Simulation summary

Task: estimate the r2SCAN meta-GGA result for a sheet of VTe2.
Answer: spin polarisation near the Fermi level 74.53 %

Task: estimate the GGA-PBE result for Sr2RuNbO6 in P4/mmm, tetragonal (+2% uniaxial strain along [110], other dimensions held) (remark: doubtful).
Answer: spin polarisation near the Fermi level -48.73 %